First-principles data

formula & system & functional & remark & result \\
\hline
α-Al$_2$O$_3$ & complex formed by a N substitutional on O and Cu in an interstitial position (N$_{\mathrm{O}}$–Cu$_{\mathrm{i}}$), charge -1, spin 1/2, about C1 symmetry, nucleus: Cu with 1 N at 1.93 Å, 3 O at 2.01 to 2.29 Å and 2 Al at 2.12 to 2.25 Å, part of the defect, 2.12 Å from the atom with the most spin & PBEsol on HSE06 geometries & transition-metal guests' couplings missed their lab check; this charge is never the stable one & isotropic ⁶³Cu hyperfine coupling a 2265 MHz; axial ⁶³Cu hyperfine coupling b (A∥ = a + 2b) 50.9 MHz \\
low quartz (O$_2$Si) & complex formed by a Ga substitutional on Si and Cu in an interstitial position (Ga$_{\mathrm{Si}}$–Cu$_{\mathrm{i}}$), charge +1, spin 1/2, about C1 symmetry, nucleus: Cu with 4 O at 1.85 to 2.37 Å, part of the defect and with the most spin & HSE06 & transition-metal guests' couplings missed their lab check; much of the isotropic part may be the PAW potential's error; the orbital term is left out, and may be large & isotropic ⁶³Cu hyperfine coupling a -82.1 MHz \\